DFT results

With DFT (PBE), we obtain for HfN in F-43m a density of states at the Fermi level of 0.322 states/eV per atom and an energy relative to the P63/mmc structure of 247.7 meV/atom.
With DFT-LDA, we obtain for SnGe in I-4m2 (+2% axial strain along [110] at fixed cross-section) a density of states at the Fermi level of 0.452 states/eV per atom, a mean Fermi velocity of 12.55 10⁵ m/s and a uniaxial stress, positive in tension of 2.494 GPa.
With DFT (PBEsol), we obtain for Pt2GeSi in Pmn21 a density of states at the Fermi level of 0.224 states/eV per atom.
Calculations on Mg3Al4 in C2/m (+2% biaxial strain in the (001) plane, other dimensions held) with DFT (PBE) yield a density of states at the Fermi level of 0.372 states/eV per atom.
With DFT-LDA, we obtain for MoTi in Cmmm (at 8 gigapascals) a density of states at the Fermi level of 0.986 states/eV per atom and a mean Fermi velocity of 5.263 10⁵ m/s.
With AM05, we obtain for ZnSiPBi in R3m (at 1.5 GPa) (remark: doubtful: the k-mesh, or the interpolation on it, may be too coarse) a density of states at the Fermi level of 0.618 states/eV per atom and a mean Fermi velocity of 5.857 10⁵ m/s.
Calculations on CoSb6Te2 in P-62m (at 1 gigapascals) with DFT (PBE) yield a density of states at the Fermi level of 0.636 states/eV per atom.
With MS2, we obtain for Ag3Li in P63/mmc (under biaxial strain of +1% in the (0001) plane) a density of states at the Fermi level of 0.312 states/eV per atom.
With DFT (r2SCAN), we obtain for RuTiBa2O6 in Fm-3m (initial structure: I4/m) a density of states at the Fermi level of 0.227 states/eV per atom and an energy relative to the Fm-3m structure of 0.00 meV/atom.
Calculations on Ta4RuCo in P4/mmm with AM05 yield a density of states at the Fermi level of 1.066 states/eV per atom, a spin polarisation near the Fermi level of -9.00 % and a largest spin moment on one atom of 0.153 μB.
Calculations on NiPtSi2 in Pmc21 with DFT (PBEsol) yield a density of states at the Fermi level of 0.240 states/eV per atom.
Calculations on TiWO4 in Cmmm with DFT (r2SCAN) yield a density of states at the Fermi level of 0.609 states/eV per atom.
Calculations on WV in Cmmm (under biaxial strain of +2% in the (001) plane) with revPBE yield a density of states at the Fermi level of 0.974 states/eV per atom, a mean Fermi velocity of 4.629 10⁵ m/s, an energy relative to the unstrained cell of 12.67 meV/atom and a mean in-plane stress, positive in tension of 6.756 GPa.
Calculations on BiAuO2 in P4mm with PBE+D3(BJ) yield a density of states at the Fermi level of 0.279 states/eV per atom and a mean Fermi velocity of 6.224 10⁵ m/s.
Calculations on Sn2Cu3Mn3 in P-6m2 with DFT (PBE) yield a density of states at the Fermi level of 0.827 states/eV per atom, a spin polarisation near the Fermi level of -54.31 % and a largest spin moment on one atom of 2.656 μB.
With DFT (PBE), we obtain for RuPbO3 in Pm-3m a density of states at the Fermi level of 0.455 states/eV per atom, a spin polarisation near the Fermi level of -12.87 %, a shear modulus (Hill average) of 60.91 GPa, a Young's modulus (Hill average) of 162.4 GPa, an elastic constant C11 of 246.8 GPa and an elastic constant C12 of 119.9 GPa.